First-principles data

Crystal & Space group & System & Functional & Remark & Result \\
\hline
ordered Ge$_{0.5}$Si$_{2}$Sn$_{0.5}$C$_{2}$ & P3m1, No. 156 & - & DFT-LDA & doubtful: it includes the strain energy of another functional's geometry & formation energy from the elements -0.01 eV/atom \\
Co$_{2}$NiSi$_{6}$ & I4/mmm, No. 139 & (100) in-plane biaxial strain of +1% & DFT (PBE) & - & lattice parameter c 16.29 angstrom; density 4.867 g/cc; average nearest-neighbor distance ⟨d$_{NN}$⟩ 2.318 angstrom; distance from nickel to the closest atom in its first coordination shell 2.350 angstrom; maximum first-shell bond length around nickel 2.362 angstrom; (100) out-of-plane strain -0.786 % \\